First-principles data

1. NbW₂S₅Se in Cm, no. 8: rev-vdW-DF2 (remark: doubtful: it includes the strain energy of another functional's geometry) E_f -1.01 eV atom⁻¹
2. nickel cobalt iridium silicide NiCoIrSi₆ in Imm2, no. 44: MACE-MPA-0 (machine-learned potential) E_f -0.46 eV atom⁻¹
3. Ti₃GeN₄O₂ in P1, no. 1: DFT (PBEsol) E_f -1.50 eV atom⁻¹
4. MoRuNi in C2/m: WC (remark: doubtful: it includes the strain energy of another functional's geometry) E_f 0.07 eV atom⁻¹
5. barium silver arsenide BaAgAs in P6₃/mmc, no. 194: DFT-LDA (remark: doubtful: it includes the strain energy of another functional's geometry) E_f -0.79 eV atom⁻¹
6. gallium telluride Ga₂Te₃ in Cc, no. 9: DFT-LDA E_f -0.27 eV atom⁻¹ [measured: Ga2Te3 (α, F-43m): formation enthalpy = -239 kJ/mol]
7. TaSi in P63/mmc: PET-OMat-S (machine-learned potential) E_f 0.25 eV atom⁻¹
8. palladium platinum telluride PdPtTe₂ in R3m, no. 160: rev-vdW-DF2 (remark: doubtful) E_f -0.29 eV atom⁻¹
9. Pd-Au compound PdAu in R-3m, no. 166: PET-MAD-S 1.6 (machine-learned potential) E_f -0.05 eV atom⁻¹
10. magnesium zinc oxide MgZn₃O₄ in Pm-3m, no. 221: PBE+D3(BJ) (remark: doubtful: it includes the strain energy of another functional's geometry) E_f -1.70 eV atom⁻¹
11. W2GeSi3 in Amm2: SevenNet-l3i5 (machine-learned potential) E_f -0.25 eV atom⁻¹
12. GeSiN2O in P21: DFT (PBE) (remark: doubtful: it includes the strain energy of another functional's geometry) E_f -1.03 eV atom⁻¹